First-principles data

DFT-r2SCAN gives L21 CuNi₂Sb a Cu d-band centre (occupied states only) of -3.13 eV. DFT-r2SCAN gives SnCuNi₂ in Fm-3m a Cu d-band centre (occupied states only) of -3.05 eV.